We ran r2SCAN on r2SCAN+rVV10 geometries on a C atom (in a molecule with no bond to the surface; bonded to 3 H and N; one of 6 alike) of intact adsorbed B(NMe2)3 on α-cristobalite SiO2(101) with 4.9 single silanols per nm² (coverage 0.61 per nm²) and found that its Q_Bader of C (ground state) is 0.43 e, its Bader charge on C in the core-hole state, including the charge of the hole is -0.74 e, its change in adsorbate Bader electron population from the ground state to the core-hole state (overestimates electron transfer) is 0.05 and its CLS_max − CLS_min for C 1s over like atoms (initial state) is 0.27 eV.
When the Co(Ti) defect in tetragonal TiSrO3 (total magnetic moment 3 μB for q = 0 and 4 μB for q = -1, metastable configuration at q = 0) is calculated with DFT-r2SCAN (remark: a lower electronic state was found; the spin is unsure; depends on the cell's size; may include a distortion of the host itself; such values missed their lab check), the reorganization energy in charge state 0, from the optimized geometry of charge state -1 is 1.00 eV, the HR factor, q = 0, starting at the q = -1 geometry is 22, the effective phonon frequency ħΩ for charge state 0 in the 0/-1 configuration coordinate diagram is 38 meV, the reorganization energy in charge state -1, from the optimized geometry of charge state 0 is 1.13 eV, the HR factor, q = -1, starting at the q = 0 geometry is 26 and the effective phonon frequency ħΩ for charge state -1 in the 0/-1 configuration coordinate diagram is 36 meV.
We ran DFT-r2SCAN on an O atom (bonded to 1 In and 3 Zn; 3.66 Å from the defect) at an O vacancy holding one H (charge -1; as H on metal; the missing O was bonded to 3 Zn; nearest metals Zn at 1.7 Å, Zn at 1.7 Å, Zn at 2.8 Å, Zn at 3.1 Å and In at 3.1 Å) in amorphous indium zinc oxide with an atomic In:Zn ratio of 1:2 (remark: such values missed their lab check; a learned potential made the glass; it may ionize in a larger cell; metals trap two of the electrons, and in HSE06 such forms are almost never as stable as charge +1; includes a lasting rearrangement of the glass) and found that its C_Q (e²qQ/h) of ¹⁷O is 2.50 MHz and its electric field gradient asymmetry parameter is 0.71.
When a random atom in amorphous In-Zn oxide (In:Zn = 1:1) (defect-free) is calculated with r2SCAN ΔSCF (remark: not checked against measurements; a learned potential made the glass), the mean O 1s binding-energy shift of the 13 sites coordinated by 3 In and 1 Zn, referenced to the mean for O in the defect-free film is -0.05 eV, the site-averaged O 1s CLS in 4-fold indium coordination (6 sites, site BE minus mean O BE in the defect-free film) is -0.11 eV, the mean O 1s binding-energy shift of the 8 sites coordinated by 1 In and 3 Zn, referenced to the mean for O in the defect-free film is -0.02 eV, the average Zn 2p chemical shift from the mean zinc binding energy in the defect-free film (14 sites) is 0.04 eV, the Zn 2p core-level binding energy shift relative to the Zn average in the defect-free film (minimum over 14 sites) is -0.31 eV and the highest Zn 2p core-level shift among 14 sites, relative to the mean Zn 2p binding energy of the defect-free film is 0.42 eV.
We ran HSE06 on r2SCAN geometries on an In atom (bonded to 6 O; 2.89 Å from the defect) at interstitial H (charge -1; as a hydroxyl; nearest metals In at 2.5 Å, In at 2.6 Å, In at 2.8 Å, In at 2.9 Å and In at 3.0 Å) in In2O3 with an amorphous structure (remark: such values missed their lab check, which had only other elements; a learned potential made the glass; it may ionize in a larger cell; metals trap two of the electrons, and in HSE06 such forms are almost never as stable as charge +1; includes a lasting rearrangement of the glass) and found that its nuclear quadrupole interaction constant C_Q(¹¹⁵In) is -114 MHz.
We ran DFT-PBEsol on the band of the Hf-O stretch of O bonded to Hf and In (mixed with the In-O stretch of O bonded to Hf and In; one mode per cell) at the reacting site after the step O-H* + O-HfCl3* → (O)2HfCl2* + HCl (earlier: HfCl4 binds at O-H and loses Cl as HCl) on a-InGaZnO4 with 6.9 surface OH sites per nm² (simulation cell of 1.2 nm²) (remark: such values missed their lab check in r2SCAN+rVV10; one small patch, and a learned potential made the glass; the product may have lower forms) and found that its harmonic frequency ω is 855 cm-1.
We ran HSE06 + one-dimensional multiphonon theory on Pt on Sn's site in rutile SnO2 (P42/mnm) (net spin 1 μB at charge +1 and 0 μB at charge 0) (remark: such values missed their lab check badly, and real capture can be far faster) and found that its direct multiphonon-emission cross section for valence-band hole capture at 300 K, q = 0 is 1.2e-14 cm², its direct multiphonon-emission cross section for valence-band hole capture at 150 K, q = 0 is 1.7e-14 cm², its direct multiphonon-emission cross section for valence-band hole capture at 450 K, q = 0 is 9.7e-15 cm², its Cp (300 K, direct multiphonon capture, defect charge q = 0 before capture) is 1.2e-07 cm³/s and its Ea of the hole-capture cross-section σp(T) around 300 K (initial charge state q = 0) is -0.01 eV.
When ZrO2 + 6.25 at.% Al + 6.25 at.% V (cation basis), orthorhombic Pbca, antipolar (zero stress, one Zr28Al2V2O64 special quasirandom structure (SQS)) is calculated with DFT-r2SCAN (remark: not checked against measurements), the smallest pseudocubic lattice constant is 4.994 Å, the median of the three pseudocubic lattice parameters is 5.069 Å and the long-axis lattice parameter of the pseudocubic cell is 5.220 Å.
We ran CCSD(T)//ωB97X-D3(BJ) on gaseous TaCl5(AsH3) (name: (arsine)pentachlorotantalum) (remark: not checked against measurements; DFT may falsely share the charge between the ion's pieces) and found that its first adiabatic ionization energy (cation fragmented but still loosely held together) is 9.33 eV.
When the reaction Si-N + H2 → Si-H + H-N of one molecule with one Si-N bond in hydrogenated amorphous silicon carbonitride (a-SiCN:H, 21 at.% H, Si46N32C26H28 cell) (one reaction site chosen for its low-lying saddle point, scissile bond 1.94 Å, target Si with a first shell of 2 N and 2 C, leaving N shared by 3 Si at 103° and 144° to the scissile bond) is calculated with PBE0-D3(BJ) on r2SCAN+rVV10 geometries (remark: the same calculation in r2SCAN+rVV10 missed its lab check on reaction energies; the glass is a bond-switching model; this glass's gap and easiest reactions may be those of defects), the ΔrE relative to the infinitely separated molecule and glass, negative if exoergic is -0.97 eV.
When CH2CHCH2* → CH2CCH2* + H* on the Ni-terminated δ-Ni2Si(100) surface (b < a < c setting) with 1.9 Cl/nm² preadsorbed (A = 1.05 nm²) is calculated with rev-vdW-DF2 (remark: not checked against measurements; the layer rearranges into a higher form than its reference, and a lower one may exist), the reaction energy at infinite separation of the adsorbed species is 1.00 eV.
When an In atom (bonded to 4 O; to 5 O without the defect; 3.67 Å from the defect) at an O vacancy holding one H (charge -1; as H on metal; the missing O was bonded to 1 In and 2 Ga; nearest metals In at 1.8 Å, Ga at 1.8 Å, Ga at 2.4 Å, Ga at 3.2 Å and Ga at 3.3 Å) in amorphous In-Ga-Zn-O (In:Ga:Zn = 1:4:1) is calculated with HSE06 on r2SCAN geometries (remark: such values missed their lab check, which had only other elements; a learned potential made the glass; metals trap two of the electrons, and in HSE06 such forms are almost never as stable as charge +1), the nuclear quadrupole interaction constant C_Q(¹¹⁵In) is 393 MHz.
When Zn_Si defect near the interface between amorphous SiO2 and the amorphous InGaZnO4 beneath it (site in the amorphous SiO2 film, 1.1 Å off interface 1, CN = 4 (O)) is calculated with DFT-HSE06 (remark: one site in one model; includes a wider rearrangement of the stack; involves a charge at which the stack's own anions bond to each other; not converged with the cell's size; this method missed its lab check; includes rebonding), the 1D configuration coordinate offset ΔQ, charge states 0/-2 is 24.5 amu^½ Å.
When V_O + N near the interface of m-HfO2(001) on amorphous SiO2 (1.5 Å from interface 1, on the monoclinic HfO2 side) is calculated with HISS (remark: one site in one model; a lower state of another sort isn't counted; includes a wider rearrangement of the stack; not checked against measurements), the binding energy (positive if bound) relative to a free N atom (Fermi level at the VBM of monoclinic HfO2) is 6.56 eV.
When Mg replacing W at the (211) twin in C11b-structured WSi2 (areal solute density 1/0.85 nm⁻²) is calculated with DFT-PBEsol (remark: not checked against measurements), the change in ideal work of separation per segregant atom, Rice-Wang thermodynamic model, segregant remaining at its as-fractured site (negative if embrittling) is -2.12 eV.
When an O atom (bonded to 1 Ga and 3 Zn at 1.91 to 2.14 Å) in amorphous Ga-Zn oxide (Ga:Zn = 1:5) (defect-free, quenched sample 7) is calculated with DFT-r2SCAN (remark: such values missed their lab check; a learned potential made the glass), the C_Q (e²qQ/h) of ¹⁷O is -2.52 MHz and the electric field gradient asymmetry parameter is 0.44.
When the Sc(B) defect in cubic BAs (F-43m, #216) (charge-state-specific ground-state geometry) is calculated with DFT-HSE06 (remark: not checked against measurements), the minimum principal component of the elastic dipole tensor for q = 0 (positive = expansive) is 0.9 eV, the middle principal value of the elastic dipole tensor Pij at q = 0 (positive = expands the crystal) is 24.6 eV and the elastic dipole tensor, max. principal value (q = 0, > 0 for expansion) is 24.6 eV.
We ran DFT-r2SCAN on the 12 O atoms (those within 4 Å of the defect) at an O vacancy (charge 0; the missing O was bonded to 4 In; nearest metals In at 1.7 Å, In at 2.4 Å, In at 2.5 Å, In at 2.8 Å and Zn at 3.7 Å) in amorphous In-Zn oxide (In:Zn = 2:1) (remark: not checked against measurements; a learned potential made the glass; includes a lasting rearrangement of the glass) and found that its average initial-state O 1s core-level binding energy shift relative to the same atoms in the defect-free structure is 0.35 eV.
When Mn/Ru(0001) (single adatom, 1.5% biaxial compression) is calculated with transition-state theory on RPBE with r2SCAN+rVV10's prefactor (remark: not checked against measurements; only a scale, as the barrier is under 3 kT), the site-to-site jump frequency per path along the easiest direction at 400 °C is 1.9e+11 s⁻¹.
When Si(OH)F2-CH2SiH3 Si-C bond oxidation by the anion HO2⁻ in aqueous solution, cluster model of SiC or SiCO (3 additional explicit water molecules, 1 M etchant, stepwise oxidation) is calculated with ωB97M-V/SMD//B3LYP-D4 (remark: this method missed its lab check), the ΔEel(separated reactants → reactant complex) is -85.6 kJ mol⁻¹, the electronic energy of TS1 (Si–O bond formation) relative to the isolated reactants is -44.8 kJ mol⁻¹, the electronic energy of the intermediate (IM, adduct) relative to the separated-reactant asymptote is -91.2 kJ mol⁻¹ and the relative electronic energy of the product complex (separated reactants set to zero) is -422.1 kJ mol⁻¹.
When Al(C2H5)Cl2(ads) → Al(C2H5)Cl(ads) + Cl(ads) on Al-terminated NiAl(100) is calculated with harmonic transition-state theory on optB88-vdW//rev-vdW-DF2 (remark: the same calculation in rev-vdW-DF2 missed its lab check on barriers), the log10 of the forward rate constant in s⁻¹ at 200 °C is 10.7, the log10 of the forward rate constant in s⁻¹ at 300 °C is 11.1, the log10 of the forward rate constant in s⁻¹ at 400 °C is 11.4, the log10 of the reverse rate coefficient in s⁻¹ per surface site at 300 °C, for unit coverages of the reacting species is 11.1 and the log10 of the reactive sticking probability at 300 °C is 0.0.
When the etch step (*C)2(*CH)CH + H(g) → (*C)2CH2 + *CH• (H• breaking the C-C dimer bond) on mono-H diamond(100)-(2×1), one H per dimer atom (cell area 1.01 nm²) is calculated with ωB97M-V//r2SCAN+rVV10 (remark: not checked against measurements), the energy of reaction, separated reactants to product is -0.60 eV.
We ran r2SCAN+rVV10 on the ligand transfer F* + Al(C2H5)3 → C2H5* + AlF(C2H5)2, which hands C2H5 to a top Al atom (originally bonded to 2 O and 2 F) on fluorinated alpha-Al2O3(0001), 10.2 F/nm² (cell area 1.37 nm²) (remark: the starting site has a lower form) and found that its C-Al separation at the saddle point (bond formed in the reaction) is 1.99 Å, its Al-F separation at the saddle point (bond formed in the reaction) is 1.80 Å, its Al-C separation at the saddle point (bond broken in the reaction) is 2.65 Å, its F-Al separation at the saddle point (bond broken in the reaction) is 1.80 Å and its lower bound on ν‡, the imaginary frequency at the saddle point is 72 cm-1.
We ran rev-vdW-DF2 on the reaction AlH2(iPr-amd)* → AlH(iPr-amd)* + H* on Al/Cu-terminated θ-CuAl2(101) (iPr-amd: N,N'-diisopropylacetamidinate) and found that its d(Al–H) at the transition state for the bond being cleaved is 3.46 Å, its absolute value of the transition-state imaginary frequency, frozen slab is 256 cm-1, its net adsorbate charge at the transition state from Bader analysis is -0.33 e and its zero-point energy correction to the forward activation energy is -0.03 eV.